First-principles data

orthorhombic BaMg2Au in Cmcm, (001) slab, t_film = 8.4 Å
functional: HSE06
workfunction: 3.13 eV

Mo2RhNi in I4/mmm, (100) surface, 3.7 Å film
functional: r²SCAN
workfunction: 4.39 eV

tetragonal Ti5Rh4Pt in P4/mmm, (101) slab, t_film = 8.6 Å
functional: PBEsol
workfunction: 3.99 eV

Li2PdI6, Mg on the Li site in a sheet, 1 out of 8
functional: PBEsol
workfunction: 5.31 eV

orthorhombic Cs2Pt2NiSe4 in Fmmm, (110) slab, t_film = 8.5 Å
functional: r2SCAN+rVV10
workfunction: 4.17 eV

hexagonal TaMoSi in P-62m, (10-10) slab, t_film = 11.9 Å
functional: rev-vdW-DF2
workfunction: 4.76 eV

Ba5Sr2Au2 in P-3m1, (11-20) surface, 8.9 Å film
functional: r²SCAN
workfunction: 2.37 eV

tetragonal Zr5MoRh4 in P4/mmm, (101) slab, t_film = 12.9 Å
functional: PBEsol
workfunction: 4.02 eV